{"formula": "Fe1 Ni3 Pt4", "sg": "No. 139", "case": "(1 0 0) facet, 9.5 Å film", "xc": "EAM (force field)", "specific surface energy [J m⁻²]": 2.54}
{"formula": "Al1 Ir1 Li1 Ta1", "sg": "No. 216", "case": "(1 1 0) facet, 19.4 Å film", "xc": "HISS", "remark": "doubtful: it includes the strain energy of another functional's geometry", "specific surface energy [J m⁻²]": 2.81}